| Compound | Space group | Theory | Result |
|---|---|---|---|
| ScVAsSe2 | No. 12 | r²SCAN+rVV10 | atomic volume 21.2 Å3/atom |
| UTi(010) surface | No. 51 | GGA-PBEsol | γ_surf 2.47 J/m² |